DFT results

| crystal | symmetry | case | functional | remark | result |
|---|---|---|---|---|---|
| monoclinic HfO2 | P21/c | Os on Hf's site, net spin 1 μB at charge -3 and 0 μB at charge -4, in a metastable form at charge -3 | DD-r2SCAN | one charge is never the lowest (negative U); such values missed their lab check | emission width at 0 K (electron capture at charge -3) 0.50 eV |
| Rh adatom on bare GaN(10-10) | - | - | DFT (PBEsol) | the same calculation in r2SCAN+rVV10 missed its lab check on barriers | hopping diffusion barrier in the easiest direction 0.370 eV; hopping diffusion barrier in the second easiest direction 1.172 eV |
| gaseous TiCl2(OMe)2⁺ | - | doublet, cation of: dichlorodimethoxotitanium | ωB97X-D3(BJ) | - | zero-point energy 2.283 eV |
| one Cs atom on free-standing graphene with a divacancy | - | - | r2SCAN+rVV10 | this method missed its lab check | binding energy (at its deepest site, against the free atom, positive if bound) 2.64 eV; energy relative to the free atom (at the transition state for passing through) 5.40 eV; energy relative to bulk Cs (at its deepest site) -1.87 eV; energy relative to bulk Cs (at the transition state for passing through) 6.18 eV; energy relative to an adatom on the pristine sheet (at its deepest site) -0.90 eV; energy relative to an adatom on the pristine sheet (at the transition state for passing through) 7.15 eV |
| MFM capacitor at 0 V (ferroelectric: Pca21 Hf0.5Zr0.5O2 (001), both electrodes: Si-terminated WSi2 (001)) | - | 8 cation planes thick, ordered alloy, tetragonal WSi2 strained to fit the film, abrupt single-domain model, polarization counted from cubic fluorite, polarized from bottom to top, with one O moved from the film's outermost layer into the electrode at the bottom interface, one per 53 Å², neutral cell, planes counted from the interface that the polarization points away from | r2SCAN+rVV10 | not checked against measurements | mean cation Bader charge in cation plane 1 2.51 e; mean cation Bader charge in cation plane 2 2.67 e; mean cation Bader charge in cation plane 3 2.67 e; mean cation Bader charge in cation plane 4 2.67 e; mean cation Bader charge in cation plane 5 2.67 e; mean cation Bader charge in cation plane 6 2.67 e |
| OH/H-terminated Ge(100)-(2×1) (one of each per dimer, all OH on the same side of the dimer row) | - | band of the antisymmetric C-H stretch of CH2 bonded to C and N (2 modes per cell) at the reacting site after the step O-H* + Hf(NEtMe)4 → O-Hf(NEtMe)3* + HNEtMe, 1.3 nm² cell | r2SCAN+rVV10 | the product may have lower forms | harmonic wavenumber (intensity-weighted mean) 2932 cm-1; anharmonic wavenumber (Morse estimate) 2793 cm-1; harmonic wavenumber with D in place of H 2173 cm-1 |
| amorphous InGaZnO4 of low density (5.53 g/cm³) | - | O atom (bonded to 1 In, 1 Ga and 1 Zn; 3.42 Å from the defect) at interstitial H (charge +1; as a hydroxyl; nearest metals Zn at 2.5 Å, In at 2.6 Å, In at 2.6 Å, In at 2.7 Å and Ga at 2.9 Å) | r2SCAN meta-GGA | such values missed their lab check; a learned potential made the glass | quadrupole coupling C_Q of ¹⁷O 4.81 MHz; field-gradient asymmetry η 0.28 |
| pseudomorphic W film on the bare TiC(100) surface | - | - | r2SCAN+rVV10 | this method missed its lab check on wetting | energy per atom to add monolayer 1 from the unstrained bulk metal (negative if it wets) 1.80 eV; energy per atom to add monolayer 2 from the unstrained bulk metal 0.01 eV; energy per atom to add monolayer 3 from the unstrained bulk metal 0.47 eV; change in surface energy from the first monolayer, against the bulk metal 3.09 J/m²; binding energy per atom of the first monolayer against free atoms (positive if bound) 6.55 eV |
| beta-silicon nitride | P63/m, no. 176 | As_N defect, on the N site with 3 Si neighbours at a mean 1.73 Å, net spin 0 μB at charge +2 and 1 μB at charge +1 | DD-r2SCAN | one charge is never the lowest (negative U) | mass-weighted displacement ΔQ between the charge states (+2/+1) 4.38 amu^½ Å; largest displacement of an atom between the charge states (+2/+1) 0.46 Å |
| Al-doped monoclinic Hf0.5Zr0.5O2 (P21/c) with Al on 6.25% of cation sites and charge-compensating vacancies on 1.56% of O sites | - | clamped to the polar phase's (001) plane at -1% biaxial strain, in its own lowest orientation, one quasi-random Hf15Zr15Al2O63 cell | r2SCAN meta-GGA | not checked against measurements | mean static permittivity (at fixed strain) 18.1; static permittivity normal to the film (at fixed strain, with its long axis along the film's normal and its twofold axis in the film's plane) 15.7; mean optical permittivity 4.62; lowest principal static permittivity (at fixed strain) 15.2; middle principal static permittivity (at fixed strain) 19.0; highest principal static permittivity (at fixed strain) 20.1 |
| gas-phase DEA channel AlH3(CO) + e⁻ → AlH3⁻ + CO | - | - | ωB97M-V//ωB97X-D3(BJ) | not checked against measurements | thermochemical threshold energy at 0 K 0.14 eV |
| low quartz (silicon dioxide) | - | N_O defect, charge 0, spin 1/2, about C1 symmetry, nucleus: N with 2 Si at 1.70 to 1.71 Å, part of the defect and with the most spin | PBEsol on HSE06 geometries | - | isotropic ¹⁴N hyperfine coupling a 17.1 MHz; axial ¹⁴N hyperfine coupling b (A∥ = a + 2b) 36.7 MHz; quadrupole coupling eQVzz/h of ¹⁴N 5.44 MHz; net spin on the atom (in its Voronoi cell) 0.814 electrons |
| thermal atomic layer deposition of Rh on the (111) face of rhodium from dicarbonyl(η5-ethylcyclopentadienyl)rhodium(I) and then H2O2 | - | doses: 10 Pa for 2 s then 100 Pa for 10 s, with 5 s purges | a mean-field microkinetic model on optB88-vdW//rev-vdW-DF2 (worse than guessing on published processes) | this model missed its lab check; the model has no sink for the precursor's carbon, so any that stays limits growth; no sign that the precursor is stable | highest temperature of the ALD window (scanned from 50 to 400 °C) 325 °C |
| gaseous Cu(acac)(SMe2) | - | name: (acetylacetonato)(dimethyl sulfide)copper | binary-encounter-Bethe (BEB) theory on Hartree-Fock orbitals with an ωB97M-V threshold | not checked against measurements; its ionization threshold is unsure; Hartree-Fock's electronic state may differ from DFT's | total electron-impact ionization cross section at 50 eV 22.5 Å²; total electron-impact ionization cross section at 70 eV 24.7 Å²; total electron-impact ionization cross section at 100 eV 25.0 Å²; total electron-impact ionization cross section at 200 eV 21.3 Å²; total electron-impact ionization cross section at 500 eV 13.3 Å²; total electron-impact ionization cross section at 1000 eV 8.35 Å² |
| a Ga dangling bond (backed by three N) near the interface of SiO2 on GaN(1-100) | - | 0.7 Å into the GaN from interface 1, total charge 0, reaction: Ga• + H2 → Ga-H + H | HSE06 hybrid DFT | one path at one site in one model; a doubtful saddle; no saddle lies above both ends; not checked against measurements | forward barrier 0.97 eV |
| wurtzite AlN with Zn on 2.08% of the cation sites and O on 2.08% of the anion sites | - | stress-free, one quasi-random Al47ZnN47O cell, single domain | DFT-LDA | not checked against measurements | elastic constant C11 390 GPa; elastic constant C12 142 GPa; elastic constant C13 112 GPa; elastic constant C33 368 GPa; elastic constant C44 113 GPa |
| Ga in place of one Mo atom 2.3 Å below the Mo/Si-terminated tetragonal MoSi2(110) surface | - | - | BEEF-vdW on rescaled rev-vdW-DF2 geometries | the same calculation in rev-vdW-DF2 missed its lab check on pure metals | substitution energy (Ga taken from gaseous GaH3 minus 3/2 H2, Mo returned to solid Mo) 2.34 eV; segregation energy (from the like site 4.6 Å deep, negative if this site is favored) -0.55 eV |
| C-type yttrium(III) oxide | - | (H_i–Al_Y) defect complex, in its lowest form at each charge | HSE06 hybrid DFT | the pair may not be bound; not checked against measurements | relaxation volume (charge -1, Fermi level at the valence band top) -11.7 Å³; relaxation volume (charge -1, Fermi level at the conduction band bottom) -16.3 Å³; slope of the formation energy with tensile biaxial strain in the (001) plane (charge -1, Fermi level at the valence band top, minimum over orientations) 87 meV/%; slope of the formation energy with tensile biaxial strain in the (001) plane (charge -1, Fermi level at the valence band top, maximum over orientations) 125 meV/%; slope of the formation energy with tensile strain under uniaxial stress along [110] (charge -1, Fermi level at the valence band top, minimum over orientations) 22 meV/%; slope of the formation energy with tensile strain under uniaxial stress along [110] (charge -1, Fermi level at the valence band top, maximum over orientations) 78 meV/% |
| amorphous indium-gallium oxide (1:1 In:Ga) | - | Ga atom (bonded to 4 O at 1.81 to 1.88 Å), defect-free, quenched sample 1 | r2SCAN with semicore states | such values missed their lab check; a learned potential made the glass | quadrupole coupling C_Q of ⁷¹Ga 16.2 MHz |
| cubic platinum (Pt) | Fm-3m, no. 225 | Li replacing Pt at the coherent twin interface with (111) twin plane | r2SCAN meta-GGA | - | Bader charge of Li (on the site nearest the fault plane) 0.87 e; distance from Li to its nearest atom (on the site nearest the fault plane) 2.743 Å; Bader charge of Li (far from the fault) 0.87 e; distance from Li to its nearest atom (far from the fault) 2.727 Å; relaxation volume (far from the fault) -3.9 Å³ |
| ferroelectric orthorhombic zirconium oxide | - | C_i defect | HSE06 hybrid DFT | a lower state may be missing; the host's gap may be too narrow; this method missed its lab check | transition level above valence band (+4/+2) 2.87 eV; transition level below conduction band (+4/+2) 2.66 eV; transition level above valence band (+2/0) 3.41 eV; transition level below conduction band (+2/0) 2.12 eV |
| gaseous WF4⁻ | - | doublet, anion of: tungsten tetrafluoride | r2SCAN-D4//ωB97X-D3(BJ) | - | electronic energy of the quartet relative to the doublet 0.19 eV |
| the reaction AlHF2* → AlF2* + H* on Al-terminated Al3Ti(110) | - | - | harmonic transition-state theory on optB88-vdW//rev-vdW-DF2 | the same calculation in rev-vdW-DF2 missed its lab check on barriers | log10 of the forward rate constant in s⁻¹ (200 °C) 9.3; log10 of the forward rate constant in s⁻¹ (300 °C) 10.1; log10 of the forward rate constant in s⁻¹ (400 °C) 10.6; log10 of the backward rate constant in s⁻¹ (300 °C, per site at unit coverages) 10.8; log10 of the reaction probability per collision from the gas (300 °C) 0.0 |
| orthorhombic HfO2 (Pca21, No. 29) with 6.25% of its cations replaced by Al, one (001) cation plane being filled before the adjacent one is started, and 1.56% of its O sites left vacant to balance the charge | - | stress-free, Hf30Al2O63 cell, uniform polarization reversal through the tetragonal structure | DFT-LDA | the same calculation in r2SCAN+rVV10 missed its lab check; the tetragonal structure is distorted; real films switch at far lower fields | intrinsic coercive field from the path's steepest slope (forward) 16.4 MV/cm; intrinsic coercive field from the path's steepest slope (backward) 10.0 MV/cm |